a mean-field microkinetic model on RPBE//rev-vdW-DF2 (worse than guessing on published processes) gives thermal ALD, film: Al3Ta, starting surface: Al3Ta(110), Al-terminated, pulse sequence: TaCl5, Al(CH3)2Cl, H2 (doses: 10 Pa for 2 s then 100 Pa for 10 s then 100 Pa for 10 s, with 5 s purges) (remark: this model missed its lab check; saturation is unsure, as dense layers rebuild the surface; the cycles deposit an excess of the co-reactant's metal, off the film's composition, with solid C favoured; the amount may depend on the film's assumed reach) a net Al atom uptake per ALD cycle at 400 °C of 110 atoms/nm² and a net Ta atom uptake per ALD cycle at 400 °C of 15 atoms/nm².
DD-RSH-CAM predicts that the point defect B_i in sinoite (Si2ON2) (remark: a lower state may be missing; the host's gap may be too wide; this method missed its lab check) has a (3+/2+) thermodynamic transition level above the valence band edge of 2.13 eV, a (3+/2+) thermodynamic transition level below the conduction band edge of 5.98 eV, a (2+/+) thermodynamic transition level above the valence band edge of 3.01 eV, a (2+/+) thermodynamic transition level below the conduction band edge of 5.10 eV, a (+/0) thermodynamic transition level above the valence band edge of 3.62 eV and a (+/0) thermodynamic transition level below the conduction band edge of 4.48 eV.
r2SCAN + Boltzmann transport with a constant relaxation time predicts that inverse perovskite Ti3AlN (r2SCAN-optimized geometry) (remark: this method missed its lab check on Hall coefficients for a constant mean free path; the lattice has imaginary phonons at 295 K in one or more functionals) has an ordinary Hall coefficient R_0 in the weak-field limit at 295 K (negative for electron-like carriers) of 8.08 ×10⁻¹⁰ m³/C.
optB88-vdW//rev-vdW-DF2 predicts that AlCl on Co(0001) (remark: the same calculation in rev-vdW-DF2 missed its lab check) has a binding energy to the surface (negative if bound) of -2.61 eV and a reaction energy of formation from solid aluminum, gaseous HCl and gaseous H2 of -2.41 eV.
DFT-r2SCAN gives a symmetric [1-10] tilt grain boundary on the (112) plane of C11b MoSi2 containing Mn in place of Mo (1.22 at/nm² of solute) (remark: the functionals differ on the solute's moment) a Mn impurity moment of 1.41 Bohr magnetons.
ωB97M-V//ωB97X-D3(BJ) gives the RuO2 + OH⁺ product channel in the gas-phase dissociation of RuO2(OH)⁺ (remark: not checked against measurements) a reaction energy for dissociation at 0 K of 5.85 eV.
LAK + Landauer transport gives the asymmetric 52.2° grain boundary (5 -11 3)/(-5 -9 7) (Σ31) in bcc Mo (remark: the same calculation in r2SCAN missed its lab check) a RA of 0.966 fΩ m², a 1 − T̄ for electrons incident from the (5 -11 3) grain (T̄ = mean transmission probability) of 53.0 %, a 1 − T̄ for electrons incident from the (-5 -9 7) grain (T̄ = mean transmission probability) of 52.4 % and an area-normalised Landauer conductance, G/A of 0.5457 ×10¹⁵ S/m².
DFT-r2SCAN predicts that N on Si's site next to S on Si's site in diamond cubic Si (Fd-3m) (charge +1, C3v symmetry, local vibrational mode: the only one, 2-fold degenerate) has a harmonic wavenumber of 677 cm⁻¹, a harmonic frequency calculated in the 64-atom host supercell with one k-point of 683 cm⁻¹ and a harmonic LVM frequency (defect nitrogen as ¹⁵N instead of ¹⁴N) of 659 cm⁻¹.